Task: estimate the r2SCAN meta-GGA result for Zn on Hf's site near the interface of amorphous HfO2 on amorphous InGaZn4O7 (2.5 Å into the amorphous HfO2 from interface 1, at a site bonded to 7 O) (remark: one site in one model; shallow levels aren't counted).
Answer: stable charge state at the VBM of amorphous InGaZn₄O₇ 2 e and stable charge state at the CBM of amorphous InGaZn₄O₇ -2 e

Task: estimate the r2SCAN meta-GGA result for N_O defect near the interface between amorphous Al₂O₃ and the amorphous InGaZn₄O₇ beneath it (2.2 Å into the amorphous InGaZn4O7 from interface 1) (remark: one site in one model; shallow levels aren't counted; includes a wider rearrangement of the stack; a more oxidized form may be more stable).
Answer: stable charge state at the VBM of amorphous InGaZn₄O₇ 5 e and stable charge state at the CBM of amorphous InGaZn₄O₇ -1 e